| formula | method | activation barrier from the adsorbed reactant [eV] |
|---|---|---|
| the reaction CH3C(CH)OH* → CH3C(CH)O* + H* on Si-terminated NiSi2(111) | RPBE//rev-vdW-DF2 | 1.00 |